Calculated properties

- Ag2HgGeSe2Te2 (space group Fmm2), (110) surface, 6.1 Å film: LDA (remark: doubtful: the cells may differ in a second way, such as a distortion that only some of them made, so their differences needn't come from the stated change) computed minimum vertical band gap 0.910 eV
- Sn₆Nb₆Sr (space group P6/mmm, No. 191), neutral antisite Sr on the Sn sublattice (Sr_Sn) (site 3 of 3), pure-element reservoirs, 26-atom supercell: SevenNet-0 (machine-learned potential) E_form 1.40 eV
- TaS₂H (space group R3m, No. 160): MACE-MPA-0+D3(BJ) (machine-learned potential) lowest optical phonon frequency at Γ (imaginary shown as negative) 239.6 cm⁻¹
- Be2SSe (space group I-42d), Sb substituting for S, 1 in 8: HSE06 computed HOMO-LUMO gap 0.000 eV